Calculations on K2PtH2 (Fdd2) with DFT (r2SCAN) yield a density of 3.85 g/cm3 and a cohesive energy Ec of 2.77 eV/atom.
Calculations on rhombohedral Th2CTe (R-3m) with vdW-DF3-opt2 yield a density of 10.23 g/cm3, a formation energy ΔEcp relative to the most competing phases of -96 meV/atom and a DOS at EF of 0.23 per eV per atom.
Calculations on Li3AlF6 (R-3m) with r²SCAN+rVV10 yield a density of 2.25 g/cm3 and a cohesive energy Ec of 4.83 eV/atom.
Calculations on tetragonal BaAc2PtO5 (P4/mbm) with DFT (r2SCAN) yield a density of 9.45 g/cm3, a formation energy ΔEcp relative to the most competing phases of -27 meV/atom and a cohesive energy Ec of 6.06 eV/atom.
Calculations on orthorhombic PdPt2CdGa2 (Cmmm) with DFT (r2SCAN) yield a density of 11.45 g/cm3, a formation energy ΔEcp relative to the most competing phases of 43 meV/atom, a cohesive energy Ec of 4.28 eV/atom and a DOS at EF of 0.29 per eV per atom.
With r²SCAN+U, we obtain for ilmenite-type Mn2FeSbO6 (R-3) a density of 5.71 g/cm3 and a formation energy ΔEcp relative to the most competing phases of 61 meV/atom. As measured, it has a density of 5.63 g/cm³ (ilmenite type).
Calculations on tetragonal InPS4 (I-4) with r²SCAN+rVV10 yield a density of 3.16 g/cm3, a formation energy ΔEcp relative to the most competing phases of 1 meV/atom and a cohesive energy Ec of 3.57 eV/atom. In the lab, InPS4 (I-4) shows a density of 3.177 g/cm³ (tetragonal, calculated from X-ray cell).
Calculations on rhombohedral K2Pd(OH)6 (R-3) with r²SCAN+rVV10 yield a density of 3.28 g/cm3, a formation energy ΔEcp relative to the most competing phases of -32 meV/atom and a cohesive energy Ec of 3.71 eV/atom. Experiment gives it a density of 3.18 g/cm³ (X-ray density, X-ray diffraction).
Calculations on Ba2YBiO6 (R-3) with DFT (PBEsol) yield a density of 7.11 g/cm3.
With DFT (r2SCAN), we obtain for monoclinic LiSbS2 (C2/c) a density of 3.71 g/cm3, a formation energy ΔEcp relative to the most competing phases of 15 meV/atom and a cohesive energy Ec of 3.28 eV/atom.
Calculations on hexagonal Th3Zr3PdSb2 (P-62m) with DFT (r2SCAN) yield a density of 9.31 g/cm3, a formation energy ΔEcp relative to the most competing phases of 240 meV/atom, a cohesive energy Ec of 5.36 eV/atom and a DOS at EF of 0.72 per eV per atom.
With DFT (r2SCAN), we obtain for LiYbAs (Pnma) a density of 7.10 g/cm3, a formation energy ΔEcp relative to the most competing phases of 9 meV/atom, a cohesive energy Ec of 3.36 eV/atom and a DOS at EF of 0.19 per eV per atom.
With DFT (r2SCAN), we obtain for orthorhombic VRhGe (Pnma) a density of 8.59 g/cm3, a formation energy ΔEcp relative to the most competing phases of -25 meV/atom, a cohesive energy Ec of 5.19 eV/atom and a DOS at EF of 0.77 per eV per atom.
Calculations on monoclinic Na2B2O3(OH)2 (C2) with DFT (r2SCAN) yield a density of 2.29 g/cm3, a formation energy ΔEcp relative to the most competing phases of 48 meV/atom and a cohesive energy Ec of 5.07 eV/atom.
Calculations on rhombohedral KIF6 (R-3m) with vdW-DF3-opt2 yield a density of 3.59 g/cm3 and a formation energy ΔEcp relative to the most competing phases of 7 meV/atom.
With r²SCAN+rVV10, we obtain for tetragonal Cs2CrCl6 (I4/mmm) a density of 3.44 g/cm3, a formation energy ΔEcp relative to the most competing phases of 31 meV/atom and a cohesive energy Ec of 3.29 eV/atom.
Calculations on monoclinic In3AlSe5S (Pm) with r²SCAN+rVV10 yield a density of 5.15 g/cm3.
With DFT (r2SCAN), we obtain for cubic CuTeS (P213) a density of 6.13 g/cm3, a formation energy ΔEcp relative to the most competing phases of 141 meV/atom, a cohesive energy Ec of 3.09 eV/atom and a DOS at EF of 0.68 per eV per atom.
With r²SCAN+rVV10, we obtain for Ba3Ag2Te4 (Cm) a density of 5.78 g/cm3, a formation energy ΔEcp relative to the most competing phases of 28 meV/atom and a cohesive energy Ec of 3.98 eV/atom.
With DFT (r2SCAN), we obtain for tetragonal BaRh2Ge2 (I4/mmm) a density of 7.58 g/cm3, a formation energy ΔEcp relative to the most competing phases of -104 meV/atom, a cohesive energy Ec of 4.96 eV/atom and a DOS at EF of 0.22 per eV per atom.
With DFT (PBEsol), we obtain for tetragonal Ba2Ru2B2H (P-4m2) a density of 5.75 g/cm3 and a DOS at EF of 0.62 per eV per atom.
With r²SCAN+rVV10, we obtain for rock-salt RaSe a density of 6.43 g/cm3 and a cohesive energy Ec of 4.44 eV/atom. As measured, it has a density of 6.43 g/cm³.
Calculations on monoclinic Li6CoCrO4F4 (P2/m) with r²SCAN+U yield a density of 3.71 g/cm3 and a formation energy ΔEcp relative to the most competing phases of 6 meV/atom.
With r²SCAN+rVV10, we obtain for Ca3LaPd4N4 (P4/mmm) a density of 6.22 g/cm3, a formation energy ΔEcp relative to the most competing phases of 90 meV/atom, a cohesive energy Ec of 4.72 eV/atom and a DOS at EF of 0.54 per eV per atom.